First-principles data

- NaLiMnS2 (P1): WC maximum spin magnetic moment on a single atom 4.166 Bohr magnetons
- SrAgVO4 (P2_1/m), Zn on the Ag site (Zn_Ag), 1 in every 4 substituted: MS1 maximum spin magnetic moment on a single atom 0.246 Bohr magnetons
- cotunnite-type MnF2(001) (Pnma), 13.7 Å slab: vdW-DF2 (remark: not the ground state) maximum spin magnetic moment on a single atom 4.557 Bohr magnetons
- trirutile Cr2TeO6(001), 18.3 Å slab: HSE03 maximum spin magnetic moment on a single atom 2.608 Bohr magnetons
- VBiO3(100) (Pnma), 11.2 Å slab: hybrid DFT (HSE06) maximum spin magnetic moment on a single atom 1.625 Bohr magnetons
- RuCo2Ni3Al6 (Pmm2): vdW-DF2 (remark: doubtful) maximum spin magnetic moment on a single atom 0.222 Bohr magnetons
- Rb2CuCl2Br2 (Cmce): LAK maximum spin magnetic moment on a single atom 0.563 Bohr magnetons
- LiMgFeO3 (C2): r2SCAN-L maximum spin magnetic moment on a single atom 3.877 Bohr magnetons
- KCrS2(10-10) (P-3m1), 6.2 Å slab: DFT (r2SCAN) maximum spin magnetic moment on a single atom 3.098 Bohr magnetons
- Ba3NiSb2O9 (P-3m1): TASK maximum spin magnetic moment on a single atom 1.735 Bohr magnetons
- double perovskite MgNd2TiO6: hybrid DFT (HSE06) maximum spin magnetic moment on a single atom 2.822 Bohr magnetons
- La4Ti3O12 (R-3), Mn on the Ti site (Mn_Ti) (site 2 of 2), 1 in every 6 substituted: DFT (PBEsol) (remark: doubtful: differences from other cells or methods may come from unequal k-meshes, smearings or other settings) maximum spin magnetic moment on a single atom 2.402 Bohr magnetons
- cubic Mn7CdO12: HISS maximum spin magnetic moment on a single atom 3.598 Bohr magnetons
- KMnCl3(100) (P4/mbm), 10.3 Å slab: TPSS (remark: not the ground state) maximum spin magnetic moment on a single atom 4.527 Bohr magnetons
- β-MgMoO4, P on the Mg site (P_Mg) (site 1 of 2), dopant: P, 25%: B3LYP (remark: doubtful: differences from other cells or methods may come from unequal k-meshes, smearings or other settings) maximum spin magnetic moment on a single atom 0.451 Bohr magnetons
- Na2AuCoO4(010) (Amm2), 9.0 Å slab: DFT (PBEsol) (remark: not the ground state) maximum spin magnetic moment on a single atom 1.528 Bohr magnetons